TiCaC [Cmme, No. 67]; r2SCAN meta-GGA; average volume per atom 21.0 Å^3/atom
Au2PtO5 [Imma, No. 74], treated as non-magnetic; r2SCAN meta-GGA; average volume per atom 14.7 Å^3/atom